First-principles data

When an O atom (bonded to 3 Ga; 3.65 Å from the defect) at interstitial H (charge -1; as H on metal; nearest metals Ga at 1.6 Å, Zn at 1.9 Å, Ga at 3.0 Å, Ga at 3.2 Å and Ga at 3.2 Å) in amorphous Ga-Zn mixed oxide with a molar Ga-to-Zn ratio of 5:1 is calculated with HSE06 on r2SCAN geometries (remark: such values missed their lab check; a learned potential made the glass; usually not the lowest form at this charge), the NQCC C_Q for ¹⁷O is 6.25 MHz.
When an O atom (bonded to 2 Ga and 1 Zn; 2.02 Å from the defect) at an O vacancy holding two H (charge +2; as one H on metal and a hydroxyl; the missing O was bonded to 2 Ga and 1 Zn; nearest metals Ga at 1.9 Å, Ga at 1.9 Å, Ga at 3.5 Å, Zn at 3.8 Å and Ga at 3.8 Å) in amorphous Ga-Zn mixed oxide with a molar Ga-to-Zn ratio of 1:1 is calculated with DFT (r2SCAN) (remark: such values missed their lab check; a learned potential made the glass; includes a lasting rearrangement of the glass), the NQCC C_Q for ¹⁷O is 3.81 MHz and the EFG tensor asymmetry is 0.38.
When an O atom (bonded to 3 In; 3.07 Å from the defect) at an O vacancy holding one H (charge -1; as H on metal; the missing O was bonded to 2 In and 1 Ga; nearest metals In at 1.6 Å, Ga at 1.8 Å, In at 2.2 Å, In at 3.5 Å and In at 3.5 Å) in amorphous In-Ga mixed oxide with a molar In-to-Ga ratio of 2:1 is calculated with LAK on r2SCAN geometries (remark: such values missed their lab check; a learned potential made the glass; it may ionize in a larger cell; metals trap two of the electrons, and in HSE06 such forms are almost never as stable as charge +1), the NQCC C_Q for ¹⁷O is 2.56 MHz.
When an O atom (bonded to 3 In and 1 Zn; 3.28 Å from the defect) at an O vacancy (charge 0; the missing O was bonded to 3 Zn; nearest metals Zn at 1.5 Å, Zn at 1.7 Å, Zn at 1.7 Å, Zn at 2.9 Å and Zn at 3.2 Å) in amorphous In-Zn mixed oxide with a molar In-to-Zn ratio of 1:2 is calculated with HSE06 on r2SCAN geometries (remark: such values missed their lab check; a learned potential made the glass), the NQCC C_Q for ¹⁷O is -2.35 MHz.
We ran HSE06 on r2SCAN geometries on an O atom (bonded to 3 In and 1 Ga; 2.73 Å from the defect) at an O vacancy holding one H (charge +1; as H on metal; the missing O was bonded to 1 In and 2 Ga; nearest metals Ga at 1.7 Å, In at 2.0 Å, Ga at 2.6 Å, Ga at 3.3 Å and In at 3.4 Å) in amorphous In-Ga mixed oxide with a molar In-to-Ga ratio of 1:2 (remark: such values missed their lab check; a learned potential made the glass) and found that its NQCC C_Q for ¹⁷O is -3.24 MHz.
We ran HSE06 on r2SCAN geometries on an O atom (bonded to 2 Ga and 1 Zn; 3.84 Å from the defect) at an O vacancy holding two H (charge +2; as one H on metal and a hydroxyl; the missing O was bonded to 2 Ga and 2 Zn; nearest metals Ga at 1.9 Å, Zn at 1.9 Å, Ga at 2.4 Å, Zn at 2.5 Å and Zn at 3.3 Å) in amorphous Ga-Zn mixed oxide with a molar Ga-to-Zn ratio of 2:1 (remark: such values missed their lab check; a learned potential made the glass; the sign means little, as η is near 1) and found that its NQCC C_Q for ¹⁷O is 4.92 MHz.
When an O atom (bonded to 1 Ga and 3 Zn; 3.20 Å from the defect) at an O vacancy (charge 0; the missing O was bonded to 3 In and 1 Zn; nearest metals Zn at 1.7 Å, In at 2.0 Å, In at 2.2 Å, In at 2.8 Å and Zn at 3.0 Å) in a-InGaZnO (In:Ga:Zn = 5:1:3) is calculated with HSE06 on r2SCAN geometries (remark: such values missed their lab check; a learned potential made the glass; it may ionize in a larger cell), the NQCC C_Q for ¹⁷O is -2.09 MHz.
We ran DFT (r2SCAN) on an O atom (bonded to 1 In and 2 Ga; 3.41 Å from the defect) at an O vacancy holding one H (charge +1; as H on metal; the missing O was bonded to 1 In, 1 Ga and 1 Zn; nearest metals Zn at 1.8 Å, In at 2.0 Å, Ga at 2.5 Å, Ga at 3.3 Å and In at 3.7 Å) in InGaZnO4 quenched into the amorphous state at 3 K ps⁻¹ (remark: such values missed their lab check; a learned potential made the glass) and found that its NQCC C_Q for ¹⁷O is 5.54 MHz and its EFG tensor asymmetry is 0.45.
We ran HSE06 on r2SCAN geometries on an O atom (bonded to 4 Ga; 2.61 Å from the defect) at an O vacancy holding one H (charge -1; as H on metal; the missing O was bonded to 3 Ga; nearest metals Ga at 1.4 Å, Ga at 1.5 Å, Ga at 2.6 Å, Ga at 2.8 Å and Ga at 3.4 Å) in amorphous Ga2O3 (a-Ga2O3) (remark: such values missed their lab check; a learned potential made the glass; the structure isn't a minimum in HSE06; metals trap two of the electrons) and found that its NQCC C_Q for ¹⁷O is 3.04 MHz.
We ran LAK on r2SCAN geometries on an O atom (of a hydroxyl; neighbours Ga at 1.95 Å (which has 4 O), In at 2.23 Å (6 O); H at 0.982 Å; 0.98 Å from the defect) at an O vacancy holding two H (charge +2; as one H on metal and a hydroxyl; the missing O was bonded to 1 In and 2 Ga; nearest metals Ga at 1.8 Å, Ga at 1.9 Å, In at 2.3 Å, Ga at 3.1 Å and Ga at 3.3 Å) in amorphous In-Ga mixed oxide with a molar In-to-Ga ratio of 1:5 (remark: such values missed their lab check; a learned potential made the glass; the sign means little, as η is near 1) and found that its NQCC C_Q for ¹⁷O is 5.52 MHz and its EFG tensor asymmetry is 0.97.
We ran DFT (r2SCAN) on an O atom (bonded to 2 In and 1 Ga at 1.90 to 2.14 Å) in amorphous In-Ga oxide (In:Ga = 3:1) (defect-free, quenched sample 8) (remark: such values missed their lab check; a learned potential made the glass) and found that its NQCC C_Q for ¹⁷O is 4.35 MHz and its EFG tensor asymmetry is 0.31.
When an O atom (bonded to 1 In and 2 Ga; to 3 Ga without the defect; 3.27 Å from the defect) at an O vacancy holding one H (charge -1; as H on metal; the missing O was bonded to 3 Ga; nearest metals Ga at 1.5 Å, Ga at 2.1 Å, Ga at 2.4 Å, Ga at 3.7 Å and Ga at 3.8 Å) in a-InGaZnO (In:Ga:Zn = 1:4:1) is calculated with DFT (r2SCAN) (remark: such values missed their lab check; a learned potential made the glass; metals trap two of the electrons, and in HSE06 such forms are almost never as stable as charge +1), the NQCC C_Q for ¹⁷O is 5.50 MHz and the EFG tensor asymmetry is 0.59.
When an O atom (bonded to 1 Ga and 2 Zn; 3.30 Å from the defect) at an O vacancy (charge 0; the missing O was bonded to 4 Zn; nearest metals Zn at 1.3 Å, Zn at 1.7 Å, Zn at 1.8 Å, Zn at 2.9 Å and Zn at 3.5 Å) in amorphous Ga-Zn mixed oxide with a molar Ga-to-Zn ratio of 1:5 is calculated with LAK on r2SCAN geometries (remark: such values missed their lab check; a learned potential made the glass), the NQCC C_Q for ¹⁷O is 4.78 MHz.
We ran LAK on r2SCAN geometries on an O atom (bonded to 1 In and 2 Ga; to 3 In and 1 Ga without the defect; 2.72 Å from the defect) at an O vacancy holding one H (charge -1; as H on metal; the missing O was bonded to 2 In and 2 Ga; nearest metals Ga at 1.6 Å, Ga at 1.7 Å, In at 2.5 Å, In at 2.9 Å and In at 3.5 Å) in a-InGaZnO (In:Ga:Zn = 3:2:1) (remark: such values missed their lab check; a learned potential made the glass; metals trap two of the electrons, and in HSE06 such forms are almost never as stable as charge +1; includes a lasting rearrangement of the glass) and found that its NQCC C_Q for ¹⁷O is 3.75 MHz.
When an O atom (bonded to 1 In and 2 Ga; 3.89 Å from the defect) at an O vacancy holding one H (charge -1; as H on metal; the missing O was bonded to 3 In and 1 Zn; nearest metals In at 2.0 Å, In at 2.1 Å, Zn at 2.4 Å, Zn at 3.2 Å and Zn at 3.2 Å) in a-InGaZnO (In:Ga:Zn = 2:1:3) is calculated with DFT (r2SCAN) (remark: such values missed their lab check; a learned potential made the glass; it may ionize in a larger cell; metals trap two of the electrons, and in HSE06 such forms are almost never as stable as charge +1; includes a lasting rearrangement of the glass), the NQCC C_Q for ¹⁷O is 5.21 MHz and the EFG tensor asymmetry is 0.50.
When an O atom (bonded to 1 In and 2 Ga; 3.16 Å from the defect) at an O vacancy holding one H (charge -1; as H on metal; the missing O was bonded to 3 In and 1 Ga; nearest metals In at 1.6 Å, Ga at 1.7 Å, In at 2.4 Å, In at 2.4 Å and Ga at 3.6 Å) in amorphous In-Ga mixed oxide with a molar In-to-Ga ratio of 1:1 is calculated with DFT (r2SCAN) (remark: such values missed their lab check; a learned potential made the glass; metals trap two of the electrons, and in HSE06 such forms are almost never as stable as charge +1), the NQCC C_Q for ¹⁷O is 5.88 MHz and the EFG tensor asymmetry is 0.20.
When an O atom (bonded to 3 In and 1 Zn; to 2 In and 1 Zn without the defect; 3.71 Å from the defect) at an O vacancy with one H 3.6 Å away (charge -1; as H on metal; the missing O was bonded to 2 In, 1 Ga and 1 Zn; the metals nearest to the vacant site are Zn at 1.8 Å, In at 1.8 Å, Zn at 2.5 Å, In at 2.7 Å and In at 3.5 Å) in a-InGaZnO (In:Ga:Zn = 4:1:1) is calculated with DFT (r2SCAN) (remark: such values missed their lab check; a learned potential made the glass; it may ionize in a larger cell; metals trap two of the electrons, and in HSE06 such forms are almost never as stable as charge +1), the NQCC C_Q for ¹⁷O is -3.13 MHz and the EFG tensor asymmetry is 0.49.
When an O atom (bonded to 3 In and 1 Zn; 2.52 Å from the defect) at interstitial H (charge +1; as a hydroxyl; nearest metals Zn at 2.5 Å, In at 2.5 Å, Ga at 2.7 Å, In at 2.7 Å and In at 2.9 Å) in a-InGaZnO (In:Ga:Zn = 2:1:1) is calculated with DFT (r2SCAN) (remark: such values missed their lab check; a learned potential made the glass; includes a lasting rearrangement of the glass), the NQCC C_Q for ¹⁷O is 1.75 MHz and the EFG tensor asymmetry is 0.12.
When an O atom (bonded to 2 Ga and 2 Zn; 3.79 Å from the defect) at an O vacancy holding one H (charge -1; as H on metal; the missing O was bonded to 1 In, 1 Ga and 2 Zn; nearest metals Zn at 1.6 Å, Zn at 1.8 Å, Ga at 2.2 Å, In at 2.3 Å and Zn at 2.6 Å) in a-InGaZnO (In:Ga:Zn = 1:3:6) is calculated with DFT (r2SCAN) (remark: such values missed their lab check; a learned potential made the glass; it may ionize in a larger cell; metals trap two of the electrons, and in HSE06 such forms are almost never as stable as charge +1), the NQCC C_Q for ¹⁷O is 4.31 MHz and the EFG tensor asymmetry is 0.47.
When an O atom (bonded to 3 In; 2.86 Å from the defect) at two interstitial H from a split H2 (charge 0; as one H on metal and a hydroxyl; the metals nearest to either H are In at 1.8 Å, Zn at 2.3 Å, Zn at 2.4 Å, In at 2.8 Å and In at 2.8 Å) in amorphous In-Zn mixed oxide with a molar In-to-Zn ratio of 5:1 is calculated with HSE06 on r2SCAN geometries (remark: such values missed their lab check; a learned potential made the glass), the NQCC C_Q for ¹⁷O is 4.74 MHz.
We ran DFT (r2SCAN) on an O atom (bonded to 3 In at 2.00 to 2.22 Å) in amorphous In2O3 (defect-free, quenched sample 7) (remark: such values missed their lab check; a learned potential made the glass; the sign means little, as η is near 1) and found that its NQCC C_Q for ¹⁷O is 5.05 MHz and its EFG tensor asymmetry is 0.90.
When an O atom (bonded to 2 Ga and 1 Zn at 1.86 to 1.98 Å) in amorphous Ga-Zn mixed oxide with a molar Ga-to-Zn ratio of 1:2 (defect-free, quenched sample 4) is calculated with HSE06 on r2SCAN geometries (remark: such values missed their lab check; a learned potential made the glass), the NQCC C_Q for ¹⁷O is 4.60 MHz.
When an O atom (bonded to 3 In and 1 Zn; 3.72 Å from the defect) at interstitial H (charge -1; as H on metal; nearest metals Zn at 1.7 Å, Zn at 1.7 Å, Zn at 2.1 Å, In at 3.4 Å and Zn at 3.5 Å) in amorphous In-Zn mixed oxide with a molar In-to-Zn ratio of 1:1 is calculated with HSE06 on r2SCAN geometries (remark: such values missed their lab check; a learned potential made the glass; usually not the lowest form at this charge; includes a lasting rearrangement of the glass; the sign means little, as η is near 1), the NQCC C_Q for ¹⁷O is -2.44 MHz.
We ran HSE06 on r2SCAN geometries on an O atom (bonded to 1 In, 1 Ga and 1 Zn; 2.76 Å from the defect) at interstitial H (charge -1; as H on metal; nearest metals Zn at 1.6 Å, Ga at 1.9 Å, Ga at 3.0 Å, Ga at 3.1 Å and Ga at 3.2 Å) in a-InGaZnO (In:Ga:Zn = 1:2:1) (remark: such values missed their lab check; a learned potential made the glass; usually not the lowest form at this charge) and found that its NQCC C_Q for ¹⁷O is 5.71 MHz.
When an O atom (bonded to 1 In, 1 Ga and 1 Zn; 3.64 Å from the defect) at an O vacancy (charge +2; the missing O was bonded to 2 In and 1 Ga; nearest metals In at 2.2 Å, Ga at 2.8 Å, In at 3.0 Å, Zn at 3.2 Å and Ga at 3.3 Å) in a-InGaZnO (In:Ga:Zn = 1:3:2) is calculated with DFT (r2SCAN) (remark: such values missed their lab check; a learned potential made the glass), the NQCC C_Q for ¹⁷O is 4.42 MHz and the EFG tensor asymmetry is 0.59.
We ran LAK on r2SCAN geometries on an O atom (bonded to 2 In and 2 Zn; 3.15 Å from the defect) at an O vacancy holding two H (charge +2; as one H on metal and a hydroxyl; the missing O was bonded to 4 In; nearest metals In at 2.1 Å, In at 2.3 Å, In at 2.3 Å, In at 2.7 Å and Zn at 3.7 Å) in amorphous In-Zn mixed oxide with a molar In-to-Zn ratio of 2:1 (remark: such values missed their lab check; a learned potential made the glass) and found that its NQCC C_Q for ¹⁷O is 1.74 MHz.
When an O atom (bonded to 1 Ga and 3 Zn; 3.35 Å from the defect) at interstitial H (charge +1; as a hydroxyl; nearest metals Zn at 2.4 Å, Zn at 2.6 Å, Ga at 2.6 Å, In at 2.8 Å and Ga at 2.8 Å) in a-InGaZnO (In:Ga:Zn = 1:1:2) is calculated with HSE06 on r2SCAN geometries (remark: such values missed their lab check; a learned potential made the glass), the NQCC C_Q for ¹⁷O is -3.07 MHz.